Simulation summary

| Crystal | System | Functional | Result |
|---|---|---|---|
| third intermediate in the aqueous cleavage of the Si-N bond of SiF3-N(SiH3)2 (a cluster model of silicon nitride) by acid hydrolysis with H3O⁺ | 6 further explicit waters, etchant at 1 mol/L, associative path; at this point: adduct | B3LYP-D4/C-PCM | distance between the central Si and the leaving N 1.951 Å; new-bond length d(Si–O) 1.653 Å; ∠(new bond, bond to LG) 88 deg |
| first intermediate in the aqueous cleavage of the Si-N bond of Si(NH2)2(OH)-NH2 (a cluster model of silicon nitride) by two HF | 3 further explicit waters, etchant at 1 mol/L, its parts already together, associative path; at this point: adduct | B3LYP-D4/C-PCM | distance between the central Si and the leaving N 2.002 Å; new-bond length d(Si–F) 1.703 Å; ∠(new bond, bond to LG) 179 deg |
| first intermediate (INT1) of the SiF3-N(CH3)SiH3 + OH⁻ reaction in water (Si–N bond cleavage, cluster model of SiCN) | 3 further explicit waters, etchant at 1 mol/L, associative path; at this point: adduct | B3LYP-D4/C-PCM | distance between the central Si and the leaving N 1.734 Å; new-bond length d(Si–O) 1.688 Å; ∠(new bond, bond to LG) 124 deg |
| intermediate in aqueous HF cleavage of the Si-N bond of Si(OH)3-NH2, a Si3N4 cluster model | 2 further explicit waters, etchant at 1 mol/L, associative path; at this point: adduct | B3LYP-D4/C-PCM | distance between the central Si and the leaving N 1.953 Å; new-bond length d(Si–F) 1.735 Å; ∠(new bond, bond to LG) 178 deg |
| first intermediate formed when HF2⁻ cleaves the Si-N bond of SiF3-NHSiH3 (a silicon nitride model cluster) in water | 1 further explicit water, etchant at 1 mol/L, associative path; at this point: adduct | B3LYP-D4/C-PCM | distance between the central Si and the leaving N 1.714 Å |
| intermediate of the gas-phase silylation Rh(Me-amd)(CO)2 + Si2H6 → Rh(SiH3)(CO)2 + SiH3N(C(CH3)(NCH3))(CH3) | singlet, whose only reacting bonds are the old Rh-N and the new Rh-Si; Me-amd: N,N'-dimethylacetamidinate | ωB97X-D3(BJ) | d(Si–N) for the bond formed by the reaction 2.76 Å; Mayer bond order of the Si–N bond formed in the reaction 0.05 |
| transition state 3 for Si-N bond scission of Si(NHSiH3)(NH2)2-NHSiH3 (cluster model of Si3N4) by H2O in water | 3 further explicit waters, in pure water, associative path; at this point: H transfer | B3LYP-D4/C-PCM | distance between the central Si and the leaving N 1.750 Å; unsigned wavenumber of the imaginary mode 606 1/cm |
| second intermediate in the aqueous cleavage of the Si-N bond of SiF3-N(SiH3)2 (a cluster model of silicon nitride) by water | no further explicit waters, etchant at 1 mol/L, associative path; at this point: adduct | B3LYP-D4/C-PCM | distance between the central Si and the leaving N 2.004 Å; new-bond length d(Si–O) 1.644 Å; ∠(new bond, bond to LG) 86 deg |
| the third transition state in the aqueous cleavage of the Si-N bond of Si(NH2)3-NHSiF3 (a cluster model of silicon nitride) by HF with H3O⁺ | 3 further explicit waters, etchant at 1 mol/L, its parts already together, associative path; at this point: Si-O forms | B3LYP-D4/C-PCM | distance between the central Si and the leaving N 1.756 Å; unsigned wavenumber of the imaginary mode 64 1/cm; forming Si–O bond distance 2.748 Å; ∠(incoming group···central atom–leaving group) 171 deg |
| the fourth transition state in the aqueous cleavage of the Si-N bond of Si(NH2)3-N(CH3)SiH3 (a cluster model of SiCN) by HF with H3O⁺ | 3 further explicit waters, etchant at 1 mol/L, its parts already together, associative path; at this point: Si-F forms | B3LYP-D4/C-PCM | distance between the central Si and the leaving N 1.725 Å; unsigned wavenumber of the imaginary mode 100 1/cm; forming Si–F bond distance 2.659 Å; ∠(incoming group···central atom–leaving group) 169 deg |
| second intermediate formed when F⁻ cleaves the Si-N bond of SiF3-NHCH3 (cluster model of SiCN) in water | 3 further explicit waters, etchant at 1 mol/L, associative path; at this point: adduct | B3LYP-D4/C-PCM | distance between the central Si and the leaving N 1.822 Å; new-bond length d(Si–O) 1.965 Å; ∠(new bond, bond to LG) 88 deg |
| the fourth transition state in the aqueous cleavage of the Si-N bond of Si(NH2)3-N(CH3)SiH3 (a cluster model of SiCN) by water | 3 further explicit waters, in pure water, associative path; at this point: H transfer | B3LYP-D4/C-PCM | distance between the central Si and the leaving N 1.922 Å; unsigned wavenumber of the imaginary mode 1059 1/cm |
| transition state of the gas-phase ligand exchange Ta((CH3)3CN)(N(CH3)2)3 + SiH2Cl2 → Ta((CH3)3CN)(N(CH3)2)2Cl + SiH2ClN(CH3)2 | S = 0 pathway, step 1 of 2 | ωB97X-D3(BJ) | d(Si–N) for the bond formed by the reaction 2.64 Å; Mayer bond order of the Si–N bond formed in the reaction 0.17 |
| TS2, aqueous hydrolysis of Si-N by water in the cluster SiF3-NHSiH3 (silicon nitride model) | no further explicit waters, etchant at 1 mol/L, associative path; at this point: Si-N breaks | B3LYP-D4/C-PCM | distance between the central Si and the leaving N 2.995 Å; unsigned wavenumber of the imaginary mode 96 1/cm |
| reactant complex of the gas-phase addition MoO2Cl2 + SiH3N(CH3)2 → MoO(N(CH3)2)(SiH3O)Cl2 | spin multiplicity 1 | ωB97X-D3(BJ) | Si-N internuclear distance for the bond broken in going from reactants to products 1.81 Å; Mayer bond order of the reaction's scissile Si–N bond 0.81; d(Mo–N) for the bond formed by the reaction 2.31 Å; Mayer bond order of the Mo–N bond formed in the reaction 0.42; d(Si–O) for the bond formed by the reaction 3.44 Å; Mayer bond order of the Si–O bond formed in the reaction 0.00 |
| the third transition state in the aqueous cleavage of the Si-N bond of SiF2-NH in the ring SiF2NH(SiH2NH) (a cluster model of silicon nitride) by HF2⁻ | 3 further explicit waters, etchant at 1 mol/L, associative path; at this point: Si-N breaks | B3LYP-D4/C-PCM | distance between the central Si and the leaving N 2.530 Å; unsigned wavenumber of the imaginary mode 165 1/cm |